Calculated properties

| compound | symmetry | system | functional | remark | result |
|---|---|---|---|---|---|
| Pt3IrSi4 | Cm | -1.5% uniaxial strain along [001], other dimensions held | GGA-PBEsol | - | density of states within about 0.4 eV of the Fermi energy 0.214 states/eV per atom; energy relative to the unstrained structure 3.595 meV atom⁻¹; σ (uniaxial, tension positive) -5.279 GPa |
| ZrTa<sub>5</sub>C<sub>6</sub> | No. 10 | -1% biaxial strain in the (001) plane | WC | - | density of states within about 0.4 eV of the Fermi energy 0.307 states/eV per atom |
| Ag3Bi2AsSe6 | P-3m1 | on the lattice of Ag3Bi2SbSe6 | GGA-PBE | doubtful | density of states within about 0.4 eV of the Fermi energy 0.099 states/eV per atom |
| HfIr<sub>3</sub>Rh<sub>3</sub>As<sub>4</sub> | No. 38 | +2% biaxial strain in the (100) plane | GGA-PBEsol | - | density of states within about 0.4 eV of the Fermi energy 0.509 states/eV per atom |
| Ta<sub>2</sub>CS | No. 38 | +2.4% biaxial strain in the (001) plane | revPBE | doubtful: the average over energy may be far from the value at the Fermi level itself, and can even change the other way | density of states within about 0.4 eV of the Fermi energy 0.317 states/eV per atom |
| BaAl2RuO6 | P21/m | - | GGA-PBE | - | density of states within about 0.4 eV of the Fermi energy 0.362 states/eV per atom; spin polarisation of the electronic states near the Fermi level 34.96 %; maximum local spin moment 1.518 Bohr magnetons |
| Mg<sub>3</sub>Si<sub>2</sub>GeSb<sub>6</sub> | No. 157 | - | r²SCAN | - | density of states within about 0.4 eV of the Fermi energy 0.361 states/eV per atom |
| Hf4Zr2NbN7 | C2/m | - | SCAN | - | density of states within about 0.4 eV of the Fermi energy 0.318 states/eV per atom |
| Nb<sub>3</sub>MoS<sub>4</sub>Se<sub>4</sub> | No. 6 | - | optB88-vdW | doubtful | density of states within about 0.4 eV of the Fermi energy 0.584 states/eV per atom |
| TaCo<sub>6</sub>Ge<sub>6</sub> | No. 191 | - | GGA-PBEsol | - | density of states within about 0.4 eV of the Fermi energy 0.737 states/eV per atom |
| NbHf<sub>3</sub>O<sub>8</sub> | No. 21 | - | GGA-PBEsol | - | density of states within about 0.4 eV of the Fermi energy 0.328 states/eV per atom |
| δ-MoN | P63mc | +1.5% biaxial strain in the (0001) plane | r²SCAN | - | density of states within about 0.4 eV of the Fermi energy 0.356 states/eV per atom; energy relative to the unstrained structure 8.176 meV atom⁻¹; average of the two in-plane principal stresses (tension taken as positive) 8.491 GPa |
| VW3Ge4Si4 | Imm2 | at 7.5 GPa | GGA-PBE | - | density of states within about 0.4 eV of the Fermi energy 0.274 states/eV per atom |
| TaNbC<sub>2</sub> | No. 174 | - | GGA-PBEsol | - | density of states within about 0.4 eV of the Fermi energy 0.519 states/eV per atom |
| NbMoCSi | No. 156 | P3m1 order with 57% unlike pairs | AM05 | - | density of states within about 0.4 eV of the Fermi energy 0.588 states/eV per atom |
| MnP-type NiSi | - | - | revTPSS | - | density of states within about 0.4 eV of the Fermi energy 0.283 states/eV per atom |